Calculated properties

- a-InGaZnO4 at a low density of 4.75 g/cm³, O atom (bonded to 2 In and 1 Ga; to 3 In and 1 Ga without the defect; 3.19 Å from the defect) at interstitial H (charge -1; as a hydroxyl; nearest metals Zn at 2.5 Å, In at 2.7 Å, In at 2.7 Å, Ga at 2.9 Å and Ga at 3.6 Å): HSE06 on r²SCAN geometries (remark: such values missed their lab check; a learned potential made the glass; it may ionize in a larger cell; metals trap two of the electrons, and in HSE06 such forms are almost never as stable as charge +1; the sign means little, as η is near 1) ¹⁷O quadrupole coupling constant (C_Q) 4.89 MHz